Calculated properties

bare Cu(111) surface, surface Cu atom (bonded to 9 Cu, and to Si of the adsorbate; level with the adsorbate-free surface's top heavy atom; Cu-Cu 2.47 to 2.55 Å, Cu-adsorbate Si 2.74 Å) beside the adsorbed product of the step SiMe3* → SiMe2* + Me* (earlier: SiMe3(NMe2) dissociates at its bond to NMe2), θ = 1.14 nm⁻² / RPBE ΔSCF on r2SCAN+rVV10 geometries (remark: its lab check passed, but had no case like this; the product may have lower forms) / Cu 2p3/2 BE (vs. EF, one-point calibration to experiment) 932.63 eV / Cu 2p3/2 binding energy shift relative to the substrate peak -0.18 eV